Simulation summary

Compound	Space group	System	Functional	Substitution energy E_sub [eV]
PtRb2H6	Fm-3m, #225	cesium replacing rubidium, 1-in-16 replacement	DFT (PBEsol)	0.0